HSE06 hybrid DFT run on orthorhombic LiCaSb (space group #62), (001) face, 16.4 Å film finished: absorptance of the freestanding film at 589 nm = 10.09 %, absorptance of the freestanding film at 193 nm = 18.55 %
r2SCAN+D3(BJ) run on hexagonal PtS₂ (space group #186), 2D sheet, 1 layer finished: absorptance of the freestanding film at 589 nm = 2.247 %, absorptance of the freestanding film at 193 nm = 4.308 %
rev-vdW-DF2 run on monoclinic WMoSTe₃ (space group #11), 2D sheet, 1 layer finished: absorptance of the freestanding film at 589 nm = 14.96 %, absorptance of the freestanding film at 193 nm = 8.486 %
r2SCAN meta-GGA run on Rb2AuCuTe2, (100) film, about 8 Å thick (on the ordered crystal's own axes), with Tl for the outermost Rb finished: absorptance of the freestanding film at 589 nm = 9.004 %, absorptance of the freestanding film at 193 nm = 7.373 %
r2SCAN meta-GGA run on GaN, slab cut parallel to the (110) plane, about 8 Å thick, with Sc for the outermost Ga finished: absorptance of the freestanding film at 589 nm = 1.976 %, absorptance of the freestanding film at 193 nm = 17.28 %
DFT (PBEsol) run on orthorhombic HgS (space group #31), (100) face, 9.6 Å film finished: absorptance of the freestanding film at 589 nm = 5.476 %, absorptance of the freestanding film at 193 nm = 16.59 %
DFT (PBEsol) run on rock-salt KBr, (001) face, 19.7 Å film finished: absorptance of the freestanding film at 589 nm = 0.000 %, absorptance of the freestanding film at 193 nm = 16.27 %
DFT (PBEsol) run on Zn2HfO4 (space group Pbam), (010) surface, 14.4 Å film finished: absorptance of the freestanding film at 589 nm = 0.000 %, absorptance of the freestanding film at 193 nm = 22.83 %
HSEsol run on monoclinic HfSSe (space group #11), 2D sheet, 1 layer finished: absorptance of the freestanding film at 589 nm = 0.534 %, absorptance of the freestanding film at 193 nm = 14.81 %
r2SCAN meta-GGA run on Ta2Nb (space group P-3m1), (10-10) surface, 4.0 Å film finished: absorptance of the freestanding film at 589 nm = 15.78 %, absorptance of the freestanding film at 193 nm = 7.281 %
DFT (PBEsol) run on pyrite-type SiN₂, (001) face, 4.4 Å film finished: absorptance of the freestanding film at 589 nm = 0.000 %, absorptance of the freestanding film at 193 nm = 10.31 %